| crystal | space group | system | expt. | functional | result |
|---|---|---|---|---|---|
| Na2TlBiI4Br2 | No. 1 | - | - | DFT (r2SCAN) | lattice parameter a 7.812 Å; unit cell dimension b 7.898 Å; c-axis length 8.561 Å; D_calc 4.724 g/cm^3; average nearest-neighbor distance 3.026 Å |
| wakefieldite (yttrium orthovanadate) | - | (001)-plane biaxial strain: -4.5% | unstrained YVO4 (H0_3 type, I41/amd): a = 7.14 Å; unstrained YVO4 (I41/amd): density 4.22 g/cm³ (298 K) | DFT (r2SCAN) | lattice parameter a 6.808 Å; c-axis length 6.482 Å; D_calc 4.507 g/cm^3; average nearest-neighbor distance 1.775 Å; shortest Y–neighbor distance in the first coordination shell 2.188 Å; distance from Y to its farthest first-shell neighbor 2.481 Å |